Calculated properties

Formula  Symmetry  System  Functional  Remark  Result
Ga$_4$Se$_3$S  P3m1  neutral Ga monovacancy (site 1 of 4), relative to the pure elements, supercell of 32 atoms  PBE+D3(BJ)  -  formation energy 2.27 eV
B1 rubidium hydride(110) surface  -  4.2 Å thick layer  TPSS  doubtful: it includes the strain energy of another functional's geometry  surface energy per unit area 0.20 J/m²
PdPtTe$_2$(11-20) surface  R3m  8.0 Å thick layer  DFT-PBEsol  -  near-Fermi-level density of states (DOS, window half-width ≈ 0.2 eV) 0.689 states/eV per atom
WMoTe$_4$  Cm  two-dimensional crystal, 1 layer thick  PET-OMat-S+D3(BJ) (machine-learned potential)  -  energy of cleavage 0.57 J/m²
Al$_3$GaAs$_2$Sb$_2$  Pm  -  AM05  -  ΔH$_f$ -0.22 eV per atom
Cd4SSeTe2  Cm, no. 8  (010) slab, 4.4 Å thick film  DFT-PBE  -  EA 3.48 eV
In2AsP  P3m1  -  DFT-PBEsol  -  cell volume per atom 26.6 Å³/atom
Cd2SeTe  P3m1  -  revPBE  -  ΔH$_f$ -0.54 eV per atom
Zn$_2$AlCr$_3$S$_8$  R-3m  -  PET-OMat-S (machine-learned potential)  -  cell volume per atom 18.1 Å³/atom
L21 FeCo$_2$Ge  -  -  DFT-PBEsol  doubtful  near-Fermi-level density of states (DOS, window half-width ≈ 0.2 eV) 0.782 states/eV per atom; spin polarization ratio near the Fermi energy -49.78 %
GaAl$_3$N$_4$  P3m1  -  PET-MAD-S 1.6+D3(BJ) (machine-learned potential)  -  ΔH$_f$ -1.45 eV per atom
HfZrAl$_6$  Cmcm  -  DFT-r2SCAN  -  crystal density 5.269 g cm⁻³; average distance from each atom to its closest neighbor 2.819 Å; a 5.642 Å; cell length b 17.10 Å; lattice parameter c 5.641 Å; average distance from Zr to its 12 nearest neighbors 2.891 Å
boron antimonide  -  Ge incorporated on the B sublattice in a sheet, 1 out of 16  DFT-HSE06  -  valence band maximum below the vacuum level 5.10 eV
Pt$_4$AlGa$_7$  P-43m  Zn incorporated on the Ga sublattice (site 2 of 3), 1 out of 28  PET-MAD-S 1.6 (machine-learned potential)  -  ΔE$_{sub}$ 0.24 eV
Ga$_2$TeSe  P3m1  two-dimensional crystal, 3L  DFT (LDA)  doubtful  valence band maximum below the vacuum level 5.32 eV
W$_2$CuAl$_5$  P4/mmm  -  DFT-r2SCAN  -  a 3.760 Å; lattice parameter c 8.180 Å
ZrTiN$_2$  R-3m  vanadium incorporated on the Ti sublattice, 25% V doping  DFT-PBE  -  near-Fermi-level density of states (DOS, window half-width ≈ 0.4 eV) 0.374 states/eV per atom; spin polarization ratio near the Fermi energy 0.45 %; largest local magnetic moment (spin contribution) 1.230 μ_B
ZrTiMoN$_3$  Pm  -  rSCAN  -  near-Fermi-level density of states (DOS, window half-width ≈ 0.4 eV) 0.321 states/eV per atom
lithium hydrosulfide  Pmc2$_1$  neutral S monovacancy (site 2 of 2), relative to the pure elements, supercell of 24 atoms  DFT (LDA)  doubtful: it includes the strain energy of another functional's geometry  formation energy 2.50 eV
SiGe$_3$C$_2$O$_2$S$_2$  P1  -  r2SCAN0  doubtful: it includes the strain energy of another functional's geometry  excess enthalpy over a mechanical mixture of Cc Ge$_2$COS and Cc Si$_2$COS -9.314 meV/atom
Ga$_5$PAs$_4$(11-20) surface  R3m  4.0 Å thick layer  revTPSS  -  EA 3.64 eV
GeSb$_2$Se$_2$Te$_2$(10-11) surface  R-3m  10.6 Å thick layer  DFT-r2SCAN  -  computed lowest direct band-gap energy E$_{dir}$ 0.206 eV
Y2NiPtSb2  P-4m2  -  HSEsol  doubtful: it includes the strain energy of another functional's geometry  excess enthalpy over a mechanical mixture of F-43m YNiSb and F-43m YPtSb 13.89 meV/atom
W$_5$Mo(010) surface  Cmmm  9.0 Å thick layer  PET-OMat-S (machine-learned potential)  -  surface energy per unit area 3.11 J/m²